First-principles data

At the HSE06@PBE level, MgCN<sub>2</sub> [No. 166] (+2.4% biaxial strain in the (0001) plane) shows a calculated direct gap E<sub>g</sub>,dir of 5.652 eV.
When RbBr (Fm-3m) is measured, the shear modulus is 6.35 GPa (rock salt, single crystal, 300 K, Hill average of measured single-crystal constants, ultrasonic pulse), the Young's modulus is 16.71 GPa (NaCl structure, polycrystal, 298 K, Voigt-Reuss-Hill average of single-crystal constants, from single-crystal elastic constants), the C11 is 31.63 GPa (NaCl type, single crystal, 298 K), the C12 is 4.672 GPa (300 K), the C44 is 3.85 GPa (rock salt, single crystal) and the Poisson's ratio is 0.298 (NaCl structure, polycrystal, 298 K, Voigt-Reuss-Hill average of single-crystal constants, from single-crystal elastic constants). According to DFT-PBE, rock-salt RbBr has a Hill shear modulus of 6.32 GPa, a polycrystalline Young's modulus (Hill) of 16.11 GPa, an elastic modulus C<sub>11</sub> of 27.06 GPa, an elastic modulus C<sub>12</sub> of 4.28 GPa, an elastic modulus C<sub>44</sub> of 4.17 GPa and a Voigt-Reuss-Hill Poisson ratio ν<sub>VRH</sub> of 0.274.